Simulation summary

r2SCAN+rVV10 gives a C atom (in C7H15N2, which has no bond to the surface; bonded to 3 H and C; one of 2 alike) of reacted N,N'-dimethyl-2,4-pentanediimine (enamine) (turned into C7H15N2 (with H from the slab, with no bond to the surface)) on α-cristobalite SiO$_2$ (101) with silanol number α$_{OH}$ = 4.9 nm⁻² (single silanols) (surface concentration Γ = 0.61 nm⁻²) (remark: other products may be lower) a shortest bond length C-H of 1.08 Å, a longest bond length C-H of 1.09 Å, a bond length C-C of 1.49 Å and a height above the adsorbate-free surface's top heavy atom of 2.1 Å.